| formula | symmetry | system | functional | T<sub>s</sub> (first symmetry-changing transition of the MD-averaged structure, universal ML potential) [K] |
|---|---|---|---|---|
| monoclinic Rb<sub>2</sub>TaSbO<sub>6</sub> | #12 | temperature: 1200 | PET-MAD, by heating in classical dynamics | 112 |
| orthorhombic Tl<sub>2</sub>GeTe<sub>3</sub> | #62 | temperature: 800 | PET-MAD, by heating in classical dynamics | 475 |
| monoclinic double perovskite Sr<sub>2</sub>ScNbO<sub>6</sub> | - | temperature: 1600 | PET-MAD, by heating in classical dynamics | 350 |